With rev-vdW-DF2, we obtain for SiF2/W(110) a minimum bond length from adsorbed-species silicon to surface tungsten of 2.52 Å, a minimum bond length from adsorbed-species fluorine to surface tungsten of 2.40 Å and a length of the longest F-Si bond within the adsorbed species of 1.72 Å.